DFT results

Bi4 Si1 Te7 [P-3m1], biaxially strained by -1.5% in the (0001) plane by LC-ωPBE → calculated lowest direct band-gap energy E_dir 4.813 eV
As2 Bi4 O3 [P-3m1] by HSE06+D3 → calculated lowest direct band-gap energy E_dir 1.211 eV